First-principles data

r²SCAN+rVV10 gives Hf3V2Ge3 (space group P6_3/mcm) a bulk modulus of 146 GPa. r2SCAN predicts that HoNiHg (space group Cmcm) has a bulk modulus of 86 GPa. r²SCAN+rVV10 gives Y2PdGe (space group P2_1/m) a bulk modulus of 89 GPa. r2SCAN gives Bi7Ga16CrS32 (space group I4) a bulk modulus of 26 GPa. r2SCAN gives Ca3In2As4 (space group Pnnm) a bulk modulus of 49 GPa. r2SCAN predicts that Er2Rh12Ge7 (space group P-6) has a bulk modulus of 187 GPa. r2SCAN predicts that La6CoPd2 (space group P2_1/c) has a bulk modulus of 33 GPa. r²SCAN+rVV10 predicts that Na2VO3 (space group C2/m) has a bulk modulus of 107 GPa. r²SCAN+rVV10 gives Pb5Zr4TiO15 (PZT 80/20) (space group Cm) a bulk modulus of 132 GPa. r2SCAN predicts that ZrPd7As2 (space group I4/mmm) has a bulk modulus of 160 GPa. r2SCAN predicts that MnCo5Ga4 (space group R-3m) has a bulk modulus of 180 GPa. r2SCAN predicts that ScV2Al20 (space group Fd-3m) has a bulk modulus of 103 GPa. r²SCAN+rVV10 gives MgIn2Te4 (magnesium indium telluride) (space group I-4) a bulk modulus of 28 GPa. r2SCAN predicts that Pd8Sn2As (space group P4/mmm) has a bulk modulus of 164 GPa. r2SCAN gives CdAlAsTe (space group R3m) a bulk modulus of 54 GPa. r2SCAN predicts that Mo2CoB2 (space group Immm) has a bulk modulus of 327 GPa. In experiments on Zn (P63/mmc), the bulk modulus is 70 GPa (polycrystal, 293 K). r²SCAN+rVV10 gives hcp zinc metal (space group P6_3/mmc) a bulk modulus of 88 GPa. r2SCAN predicts that CrSe2 (chromium diselenide) (space group P-3m1) has a bulk modulus of 41 GPa. r2SCAN predicts that Ba3Nb5O15 (space group P4/mbm) has a bulk modulus of 171 GPa. r²SCAN+rVV10 gives BaCa2Ga2Al3 (space group P6_3/mmc) a bulk modulus of 50 GPa. r2SCAN gives CuGa2Te4 (space group I-42m) a bulk modulus of 36 GPa. PBEsol predicts that Ca3Au3In (space group Pnma) has a bulk modulus of 58 GPa. r2SCAN predicts that ThNi2Si2 (space group P4/nmm) has a bulk modulus of 162 GPa. r2SCAN predicts that Fe2Co3Ge (space group P-3m1) has a bulk modulus of 206 GPa. r2SCAN gives Y3ZrN4 (space group Pm-3m) a bulk modulus of 192 GPa. r2SCAN gives NaPt4Ga2 (space group P4_2/mnm) a bulk modulus of 151 GPa. r²SCAN+rVV10 predicts that Cu8Hg3RhSi4Te8Se8 (space group C2) has a bulk modulus of 65 GPa. r2SCAN gives Nb2FeB2 (space group P4/mbm) a bulk modulus of 247 GPa. r²SCAN+rVV10 gives Ni8Zn (space group Immm) a bulk modulus of 212 GPa. r²SCAN+rVV10 gives Bi8Ge7MoTe20 (space group Cm) a bulk modulus of 31 GPa. r²SCAN+rVV10 gives BiIn3Te2 (space group I4/mmm) a bulk modulus of 49 GPa. LDA predicts that LaCu4Al2 (space group Pnma) has a bulk modulus of 119 GPa.